| crystal | symmetry | case | theory | remark | result |
|---|---|---|---|---|---|
| indium gallium zinc oxide | P2/m | oxygen divacancy (V_O–V_O), Ga and Zn ordered in rows, charge 0, on the O site with 2 Ga at 1.88 to 2.15 Å and 2 Zn at 1.97 Å, atom: Ga with 3 O at 1.90 to 1.95 Å, 1.6 Å from the defect | HSE06 ΔSCF on r²SCAN geometries | such values missed their lab check, which had only other elements | Ga 2p binding energy shift with respect to the pristine bulk -0.36 eV |
| amorphous In-Ga-Zn oxide (In:Ga:Zn = 1:3:2) | - | Ga atom (with a share of the trapped electrons; neighbours O at 1.88, 1.90 and 1.98 Å; nearest metal Ga at 2.57 Å; 1.41 Å from the defect) at an O vacancy (charge 0; the missing O was bonded to 3 Ga; nearest metals Ga at 1.4 Å, Ga at 1.7 Å, Ga at 1.9 Å, Zn at 3.5 Å and Zn at 3.5 Å) | LAK ΔSCF on r²SCAN geometries | not checked against measurements; a learned potential made the glass | ΔBE(Ga 2p) relative to the Ga mean in the defect-free film -0.10 eV |